Computed values

formula & space group & theory & elastic-constant Debye temperature T$_{D}$ [K] \\
\hline
Ta$_{2}$RuNi & #123 & hybrid DFT (HSE06) & 291.7 \\